First-principles data

| compound | space group | case | theory | remark | result | lab value |
|---|---|---|---|---|---|---|
| alpha-cesium lead trichloride | - | - | DFT (r2SCAN) | - | rigidity modulus 10 GPa; elastic modulus (E) 28 GPa | shear modulus 5.67 GPa (cubic perovskite, 323 K, Hill average of single-crystal constants, pulse ultrasonic elastic constants) |
| InSn2S4 | Cmmm | - | DFT (r2SCAN) | - | density ρ 4.71 g/cm³; energy above the lowest-energy combination of other phases 58 meV/atom; E_coh 3.49 eV per atom; D(EF) 0.26 per eV per atom | - |
| Rb2SrV2O6 | I4/mmm | - | DFT (r2SCAN) | - | magnetic moment per atom 0.00 μ_B/atom | - |
| Y3Zr2Sn2Sb | Cmcm | (011) surface | DFT (r2SCAN) | - | surface energy σ 1.33 J m⁻² | - |
| Hf2NS | P63/mmc | - | DFT (r2SCAN) | - | atomic volume 14.4 Å^3/atom | - |
| CuScTi11O24 | P-1 | - | r2SCAN+U | - | energy above the lowest-energy combination of other phases 33 meV/atom | - |
| BiInF8 | C2/m | (001) slab | r2SCAN+rVV10 | - | ionization energy (IE) calculated with a semilocal XC functional 10.95 eV; semilocal electron affinity χ = E_vac − EC 7.33 eV | - |
| caesium tantalate | Fd-3m | - | r2SCAN+rVV10 | - | formation enthalpy -2.85 eV per atom | - |
| Bi3Te | Pmm2 | - | r2SCAN+rVV10 | with most of the surface rearranged | degree of elongation of the equilibrium particle shape 1.07; flatness of the equilibrium crystal shape 1; fraction of the Wulff shape covered by the predominant {hkl} family 22 %; average surface energy of the equilibrium crystal shape 0.34 J m⁻²; E_f of a 5 nm nanoparticle 0.066 eV per atom; Wulff shape sphericity Ψ 0.96 | - |
| tantalum trisulfide | P2_1/m | (201) slab | r2SCAN+rVV10 | - | WF 5.61 eV | - |
| K2Pd3Se4 | Fmmm | - | DFT (r2SCAN) | - | atomic volume 25.9 Å^3/atom | - |
| Ba5In3HfTa3O18 | C2/m | neutral V_{In}, In-rich growth conditions | DFT (r2SCAN) | - | energy of formation 0.50 eV | - |